With scalar-relativistic r2SCAN, we obtain for an isolated pair of neutral Ne and Sn atoms (lowest electronic state found, head-on collision, by centre-of-mass energy) (remark: not checked against measurements) a distance of closest approach r<sub>0</sub> at E = 1 eV of 2.023 Å, a distance of closest approach r<sub>0</sub> at E = 3 eV of 1.758 Å, a distance of closest approach r<sub>0</sub> at E = 10 eV of 1.474 Å, a distance of closest approach r<sub>0</sub> at E = 30 eV of 1.231 Å, a distance of closest approach r<sub>0</sub> at E = 100 eV of 0.974 Å and a distance of closest approach r<sub>0</sub> at E = 300 eV of 0.725 Å.

Calculations on an isolated Zr⁰–La⁰ atom pair (lowest-energy electronic solution found, head-on encounter, energy as E<sub>CM</sub>) with scalar-relativistic ωB97M-V (remark: not checked against measurements) yield a distance of closest approach r<sub>0</sub> at E = 1000 eV of 0.707 Å and a distance of closest approach r<sub>0</sub> at E = 3000 eV of 0.507 Å.

With scalar-relativistic CCSD(T), we obtain for an isolated Br⁰–Re⁰ atom pair (lowest-energy electronic solution found, head-on encounter, energy as E<sub>CM</sub>) (remark: not checked against measurements) a distance of closest approach r<sub>0</sub> at E = 300 eV of 0.925 Å, a distance of closest approach r<sub>0</sub> at E = 1000 eV of 0.682 Å and a distance of closest approach r<sub>0</sub> at E = 3000 eV of 0.505 Å.

With scalar-relativistic ωB97M-V, we obtain for an isolated Sr⁰–Y⁰ atom pair (lowest-energy electronic solution found, head-on encounter, energy as E<sub>CM</sub>) (remark: not checked against measurements) a distance of closest approach r<sub>0</sub> at E = 1 eV of 2.695 Å, a distance of closest approach r<sub>0</sub> at E = 3 eV of 2.259 Å, a distance of closest approach r<sub>0</sub> at E = 10 eV of 1.849 Å, a distance of closest approach r<sub>0</sub> at E = 30 eV of 1.526 Å, a distance of closest approach r<sub>0</sub> at E = 100 eV of 1.192 Å and a distance of closest approach r<sub>0</sub> at E = 300 eV of 0.908 Å.

Calculations on an isolated Y⁰–Pt⁰ atom pair (lowest-energy electronic solution found, head-on encounter, energy as E<sub>CM</sub>) with scalar-relativistic LDA (remark: not checked against measurements) yield a distance of closest approach r<sub>0</sub> at E = 300 eV of 0.950 Å, a distance of closest approach r<sub>0</sub> at E = 1000 eV of 0.715 Å and a distance of closest approach r<sub>0</sub> at E = 3000 eV of 0.523 Å.

Calculations on an isolated pair of neutral Sc and Ta atoms (lowest electronic state found, head-on collision, by centre-of-mass energy) with scalar-relativistic LDA (remark: not checked against measurements; lacks spin-orbit coupling, which matters here) yield a distance of closest approach r<sub>0</sub> at E = 1 eV of 1.657 Å, a distance of closest approach r<sub>0</sub> at E = 3 eV of 1.596 Å, a distance of closest approach r<sub>0</sub> at E = 10 eV of 1.469 Å, a distance of closest approach r<sub>0</sub> at E = 30 eV of 1.294 Å and a distance of closest approach r<sub>0</sub> at E = 100 eV of 1.053 Å.

Calculations on an isolated Ni⁰–I⁰ atom pair (lowest-energy electronic solution found, head-on encounter, energy as E<sub>CM</sub>) with scalar-relativistic Hartree-Fock (remark: not checked against measurements) yield a distance of closest approach r<sub>0</sub> at E = 1000 eV of 0.630 Å and a distance of closest approach r<sub>0</sub> at E = 3000 eV of 0.4534 Å.

With scalar-relativistic MP2, we obtain for an isolated Rb⁰–Sn⁰ atom pair (lowest-energy electronic solution found, head-on encounter, energy as E<sub>CM</sub>) (remark: not checked against measurements) a distance of closest approach r<sub>0</sub> at E = 1000 eV of 0.688 Å and a distance of closest approach r<sub>0</sub> at E = 3000 eV of 0.4826 Å.

With scalar-relativistic ωB97M-V, we obtain for an isolated pair of neutral Co and Br atoms (lowest electronic state found, head-on collision, by centre-of-mass energy) (remark: not checked against measurements) a distance of closest approach r<sub>0</sub> at E = 1 eV of 1.688 Å, a distance of closest approach r<sub>0</sub> at E = 3 eV of 1.617 Å, a distance of closest approach r<sub>0</sub> at E = 10 eV of 1.462 Å, a distance of closest approach r<sub>0</sub> at E = 30 eV of 1.255 Å, a distance of closest approach r<sub>0</sub> at E = 100 eV of 1.006 Å and a distance of closest approach r<sub>0</sub> at E = 300 eV of 0.794 Å.

With scalar-relativistic CCSD(T), we obtain for an isolated Be⁰–Fe⁰ atom pair (lowest-energy electronic solution found, head-on encounter, energy as E<sub>CM</sub>) (remark: not checked against measurements) a distance of closest approach r<sub>0</sub> at E = 3000 eV of 0.1729 Å.

Calculations on an isolated Ar⁰–Sc⁰ atom pair (lowest-energy electronic solution found, head-on encounter, energy as E<sub>CM</sub>) with scalar-relativistic MP2 (remark: not checked against measurements) yield a distance of closest approach r<sub>0</sub> at E = 1000 eV of 0.471 Å and a distance of closest approach r<sub>0</sub> at E = 3000 eV of 0.3068 Å.

With scalar-relativistic r2SCAN, we obtain for an isolated neutral Mn–Mn atom pair (lowest-energy electronic solution found, head-on encounter, energy as E<sub>CM</sub>) (remark: not checked against measurements) a distance of closest approach r<sub>0</sub> at E = 1000 eV of 0.510 Å and a distance of closest approach r<sub>0</sub> at E = 3000 eV of 0.3501 Å.

With scalar-relativistic Hartree-Fock, we obtain for an isolated Kr⁰–Pb⁰ atom pair (lowest-energy electronic solution found, head-on encounter, energy as E<sub>CM</sub>) (remark: not checked against measurements; lacks spin-orbit coupling, which matters here) a distance of closest approach r<sub>0</sub> at E = 1 eV of 2.620 Å, a distance of closest approach r<sub>0</sub> at E = 3 eV of 2.285 Å, a distance of closest approach r<sub>0</sub> at E = 10 eV of 1.918 Å, a distance of closest approach r<sub>0</sub> at E = 30 eV of 1.592 Å and a distance of closest approach r<sub>0</sub> at E = 100 eV of 1.252 Å.

With scalar-relativistic PBE0, we obtain for an isolated N⁰–Ba⁰ atom pair (lowest-energy electronic solution found, head-on encounter, energy as E<sub>CM</sub>) (remark: not checked against measurements) a distance of closest approach r<sub>0</sub> at E = 1 eV of 1.524 Å, a distance of closest approach r<sub>0</sub> at E = 3 eV of 1.455 Å, a distance of closest approach r<sub>0</sub> at E = 10 eV of 1.317 Å, a distance of closest approach r<sub>0</sub> at E = 30 eV of 1.142 Å, a distance of closest approach r<sub>0</sub> at E = 100 eV of 0.914 Å and a distance of closest approach r<sub>0</sub> at E = 300 eV of 0.680 Å.

With scalar-relativistic Hartree-Fock, we obtain for an isolated pair of neutral Ni atoms (lowest electronic state found, head-on collision, by centre-of-mass energy) (remark: not checked against measurements) a distance of closest approach r<sub>0</sub> at E = 3 eV of 1.945 Å, a distance of closest approach r<sub>0</sub> at E = 10 eV of 1.543 Å, a distance of closest approach r<sub>0</sub> at E = 30 eV of 1.231 Å, a distance of closest approach r<sub>0</sub> at E = 100 eV of 0.957 Å, a distance of closest approach r<sub>0</sub> at E = 300 eV of 0.733 Å and a distance of closest approach r<sub>0</sub> at E = 1000 eV of 0.526 Å.

Calculations on an isolated neutral Tl–Tl atom pair (lowest-energy electronic solution found, head-on encounter, energy as E<sub>CM</sub>) with scalar-relativistic LDA (remark: not checked against measurements) yield a distance of closest approach r<sub>0</sub> at E = 300 eV of 1.071 Å, a distance of closest approach r<sub>0</sub> at E = 1000 eV of 0.812 Å and a distance of closest approach r<sub>0</sub> at E = 3000 eV of 0.608 Å.